DFT results

Q: What does r²SCAN give for orthorhombic YVO₃(121) (remark: on (121), O next to V and Y, H to O)?
A: The energy of H₂O fragments coadsorbed on neighboring sites, in the trial's functional is -1.56 eV.

Task: estimate the r²SCAN result for monoclinic Mn1 O4 Pd1(11-1) [P2₁/c, No. 14] (remark: on (11−1), O next to Pd, H to O).
Answer: energy of H₂O fragments coadsorbed on neighboring sites, in the trial's functional -1.63 eV